Ca9In3O2 [P-3m1, No. 164]; Meep, on r2SCAN; 193 nm extinction ratio as a wire-grid polarizer: 8.0 dB; pass-axis transmittance of the wire grid at 193 nm: 22 %
HfAg3 [P4/nmm, No. 129]; r2SCAN+D4; rigidity modulus: 33 GPa; modulus of elasticity in tension: 91 GPa
D022 titanium trialuminide; DFT-r2SCAN; formation energy per atom: -0.43 eV/atom; vs measured: formation enthalpy = -142.3 kJ/mol (γ)
Sc4GeS2 [Pnma, No. 62]; r2SCAN, from the optical spectrum; Drude plasma energy ħω_p: 1.56 eV
Ti2Ta3Mo4 [P-3m1, No. 164]; DFT-r2SCAN; bulk elastic modulus: 201 GPa
thorium oxide telluride [P4/nmm, No. 129], temperature: 600, bands: hse06, doping: 20; Boltzmann transport at a constant relaxation time (r2SCAN's bands fitted to HSE06's, with spin-orbit coupling); p-type Seebeck coefficient S (CRTA, p = 10²⁰ cm⁻³, T = 600 K): 83 uV/K; conductivity effective mass at a hole concentration of 10²⁰ cm⁻³ and 600 K: 0.35 m_e; Nv*K* for holes (p = 10²⁰ cm⁻³, T = 600 K): 0.8; (S²σ)_max for hole doping (CRTA, τ = 10 fs, T = 600 K): 6.2 μW/(cm K²); doping-optimized p-type power factor along the most favorable axis at 600 K for a 10 fs scattering time: 8.1 μW/(cm K²); thermoelectric power factor (PF) anisotropy ratio, best/worst axis, with hole doping optimised for the best axis (T = 600 K): 3.7
PbGe4O9 [C2], start: r²SCAN; GW (G₀W₀@r2SCAN); calculated Eg: 6.20 eV
Si2Te [Cmcm, No. 63]; rev-vdW-DF2; crystal density: 3.94 g cm⁻³; energy relative to competing phases: 45 meV/atom; Fermi-level density of states: 0.17 per eV per atom